{"compound": "ZrTi3Si8", "space_group": "C222", "system": "neutral Si-on-Ti antisite (site 1 of 2), 24-atom cell", "method": "LDA", "DOS within ~0.4 eV of EF [states/eV per atom]": 0.380}
{"compound": "Y3Ni2PdAl3", "space_group": "P-6, no. 174", "method": "LDA", "DOS within ~0.4 eV of EF [states/eV per atom]": 0.677, "mixing enthalpy with respect to P-62m YNiAl and P-62m YPdAl [meV/atom]": -5.933}